According to hybrid DFT (HSE06), Cu3AsTe4 (#121) (+3% shear strain between [110] and [001]) has a computed band gap of 0.00 eV.